DFT results

## second intermediate in the aqueous cleavage of the Ga-O bond of [Ga(OH)3-OSi(OH)3]⁻ (a cluster model of a silicate of Ga) by HF2⁻, 3 further explicit waters, etchant at 1 mol/L, a path on which the metal first binds the new group; at this point: with the bond whole and a new group other than water on the metal
ωB97M-V/SMD//B3LYP-D4 results
remark: continuum solvation is poor at so high a charge
WBI of the Ga–O bond to the leaving group: 0.52
IAO charge on the central Ga atom: 1.31 e
IAO partial charge of the leaving oxygen atom: -1.02 e

## the second transition state in the aqueous cleavage of the Ga-O bond of Ga(OH)F(H2O)-OGa(OH)2(H2O) (a cluster model of Ga2O3) by H2O2 (keeping its O-O bond), 3 further explicit waters, etchant at 1 mol/L, a path on which the metal first binds the new group; at this point: Ga-O breaks
ωB97M-V/SMD//B3LYP-D4 results
WBI of the Ga–O bond to the leaving group: 0.10
IAO charge on the central Ga atom: 1.35 e
IAO partial charge of the leaving oxygen atom: -0.85 e

## the first transition state in the aqueous cleavage of the Ga-O bond of Ga(OH)2(H2O)-OSi(OH)3 (a cluster model of a silicate of Ga) by HF2⁻, 3 further explicit waters, etchant at 1 mol/L, a path on which the metal first binds the new group; at this point: Ga-F forms and H transfer
ωB97M-V/SMD//B3LYP-D4 results
WBI of the Ga–O bond to the leaving group: 0.64
IAO charge on the central Ga atom: 1.37 e
IAO partial charge of the leaving oxygen atom: -1.02 e
Wiberg index for the partially formed Ga-F bond: 0.13

## second intermediate in the aqueous cleavage of the Ga-O bond of Ga(OH)2(H2O)-OIn(OH)2(H2O) (a cluster model of an oxide of In, Ga, Zn or Sn, such as IGZO or ITO) by HF2⁻, 3 further explicit waters, etchant at 1 mol/L, a path on which the metal first binds the new group; at this point: with the bond whole and a new group other than water on the metal
ωB97M-V/SMD//B3LYP-D4 results
WBI of the Ga–O bond to the leaving group: 0.47
IAO charge on the central Ga atom: 1.34 e
IAO partial charge of the leaving oxygen atom: -0.86 e